tetragonal La3YIn4 [P4/mmm] by DFT-PBEsol -> near-Fermi-level density of states (DOS, window half-width ≈ 0.2 eV) 0.555 states/eV per atom
monoclinic Sr2WTiO6 [C2/m], -0.8% axial strain in the [100] direction by optB88-vdW -> near-Fermi-level density of states (DOS, window half-width ≈ 0.2 eV) 0.282 states/eV per atom
orthorhombic SrRuAl2 [Cmcm], keeping the SrNiAl2 lattice by SCAN+rVV10 -> near-Fermi-level density of states (DOS, window half-width ≈ 0.2 eV) 0.597 states/eV per atom
hexagonal Ru2Si [P63/mmc] by DFT (r2SCAN) -> near-Fermi-level density of states (DOS, window half-width ≈ 0.2 eV) 1.268 states/eV per atom
Cu3BiS4 [I-42m] by DFT-PBEsol -> near-Fermi-level density of states (DOS, window half-width ≈ 0.2 eV) 0.615 states/eV per atom
tetragonal Pt2Ir3Al5 [P4/mmm] by DFT (LDA) -> near-Fermi-level density of states (DOS, window half-width ≈ 0.2 eV) 0.221 states/eV per atom
trigonal Co2AlSn2 [P-3m1] by DFT-PBEsol -> near-Fermi-level density of states (DOS, window half-width ≈ 0.2 eV) 0.346 states/eV per atom, G_H 70.85 GPa, Young's modulus (Voigt–Reuss–Hill average) 181.7 GPa, second-order elastic constant C11 219.5 GPa, second-order elastic constant C12 92.63 GPa, second-order elastic constant C13 94.22 GPa
cubic MnSi [Pm-3m] by hybrid DFT (HSE06) -> near-Fermi-level density of states (DOS, window half-width ≈ 0.2 eV) 0.645 states/eV per atom, Fermi-surface average of v_F 6.212 10⁵ m/s
B4N2PSb [Cm], -3% biaxial strain in the (100) plane by DFT (LDA) -> near-Fermi-level density of states (DOS, window half-width ≈ 0.2 eV) 0.103 states/eV per atom
orthorhombic ScTi2As [Cmcm], keeping the ScZr2As lattice by DFT-PBEsol -> near-Fermi-level density of states (DOS, window half-width ≈ 0.2 eV) 1.374 states/eV per atom, G_H 41.72 GPa, Young's modulus (Voigt–Reuss–Hill average) 100.2 GPa, Hill-averaged Poisson ratio 0.201, v_L (polycrystal) 5.030 km/s, transverse acoustic velocity v_T in polycrystalline form 3.076 km/s
hexagonal Fe6BP2 [P-62m], spin-paired calculation by DFT-PBEsol -> near-Fermi-level density of states (DOS, window half-width ≈ 0.2 eV) 1.351 states/eV per atom, relative energy vs. the run started from ferromagnetic order 136.1 meV per Fe atom
Nb2Pd [P4/nmm] by optB86b-vdW -> near-Fermi-level density of states (DOS, window half-width ≈ 0.2 eV) 0.851 states/eV per atom
tetragonal AgGaTe2 [I4/mcm] by DFT (r2SCAN) -> near-Fermi-level density of states (DOS, window half-width ≈ 0.2 eV) 0.119 states/eV per atom
rhombohedral NaIrF6 [R-3m] by DFT-PBEsol -> near-Fermi-level density of states (DOS, window half-width ≈ 0.2 eV) 0.823 states/eV per atom, spin polarisation near the Fermi level -99.98 %, largest single-site spin moment (m_max) 1.220 μB
rhombohedral ScPdCu3Ni [R3m], biaxial ε_∥ = +1.5%, (0001) plane by hybrid DFT (HSE06) -> near-Fermi-level density of states (DOS, window half-width ≈ 0.2 eV) 0.317 states/eV per atom
orthorhombic AgSn2Te3 [Immm] by DFT-PBEsol -> near-Fermi-level density of states (DOS, window half-width ≈ 0.2 eV) 0.379 states/eV per atom
WC-type RuB by SCAN -> near-Fermi-level density of states (DOS, window half-width ≈ 0.2 eV) 0.245 states/eV per atom, Fermi-surface average of v_F 7.269 10⁵ m/s
Rb2KHg3Bi2 [R-3m], on the lattice of Rb2KAu3Bi2 by SCAN -> near-Fermi-level density of states (DOS, window half-width ≈ 0.2 eV) 0.701 states/eV per atom
hexagonal TaB2 by DFT (r2SCAN) -> near-Fermi-level density of states (DOS, window half-width ≈ 0.2 eV) 0.321 states/eV per atom, Fermi-surface average of v_F 9.067 10⁵ m/s
tetragonal Ru2Co2Cu2AlGa [P4mm] by DFT (r2SCAN) -> near-Fermi-level density of states (DOS, window half-width ≈ 0.2 eV) 0.715 states/eV per atom, spin polarisation near the Fermi level -63.48 %, largest single-site spin moment (m_max) 1.407 μB
rhombohedral ordered Ge1.5Sn1.5C2 [R3m] by DFT-PBEsol -> near-Fermi-level density of states (DOS, window half-width ≈ 0.2 eV) 0.248 states/eV per atom
RuPd3 [Pm-3m], on the lattice of FePd3 by DFT (LDA) -> near-Fermi-level density of states (DOS, window half-width ≈ 0.2 eV) 1.564 states/eV per atom
Ir4HgAl3 [P4/mmm], on the lattice of Ir4HgGa3 by DFT (r2SCAN) -> near-Fermi-level density of states (DOS, window half-width ≈ 0.2 eV) 0.354 states/eV per atom
Y5PAs4 [Immm], +1.6% biaxial strain in the (001) plane by DFT-PBEsol -> near-Fermi-level density of states (DOS, window half-width ≈ 0.2 eV) 0.115 states/eV per atom, elastic strain energy 5.912 meV/atom, direction-averaged in-plane stress σ_ip (positive for tension) 2.593 GPa